First-principles data

MS2 gives HfIn4Ta (P4/mmm) (+2% biaxial strain in (001), no Poisson relaxation) a calculated energy band gap of 0.0 eV.
As measured, Al0.25Ga0.25In0.5P (alloy, F-43m) has a band gap of 2.25 eV (disordered alloy, at direct-indirect crossover composition). HSE06 hybrid DFT gives In2GaAlP4 (P3m1) a calculated energy band gap of 1.5 eV.
MS1 predicts that S5SeTaTi2 (P3m1) (P = 3 GPa) has a calculated energy band gap of 0.0 eV.
DSH gives AlIn3S2Se4 (P1) a calculated energy band gap of 2.7 eV.